formula, symmetry, theory, remark, energy of formation [eV/atom]
rhombohedral Sc2InGaN4 (scandium indium gallium nitride), "R3m, No. 160", PET-OMat-S (machine-learned potential), -, -0.9
monoclinic sulfurous oxychloride (SOCl2), "P21/m, No. 11", SevenNet-l3i5+D3(BJ) (machine-learned potential), -, -0.7
Rb6OTe2, Fm-3m, N12, -, -0.9
orthorhombic intermetallic MgAuZn, "Imma, No. 74", PET-OMat-S (machine-learned potential), -, -0.4
tetragonal MoPtO4 (molybdenum platinum oxide), "I41md, No. 109", HSE, -, -1.1
rhombohedral Sn5S2Se2Te, "R3m, No. 160", PET-MAD-S 1.6 (machine-learned potential), -, -0.4
In2Al4P3Sb3, P3m1, GGA-PBEsol, -, -0.2
orthorhombic In5NAs4, "Imm2, No. 44", MACE-MPA-0 (machine-learned potential), -, -0.1
ScRh2PtB, P4/mmm, SCAN, -, -0.9
orthorhombic intermetallic Ba3Y, "Pmm2, No. 25", PET-OMAD-S (machine-learned potential), -, 0.2
rhombohedral Ga3Al2PAs4, "R3m, No. 160", WC, doubtful: it includes the strain energy of another functional's geometry, -0.4
orthorhombic Rb2V2Br5Cl, "Amm2, No. 38", PET-OMat-S (machine-learned potential), not the ground state, -1.4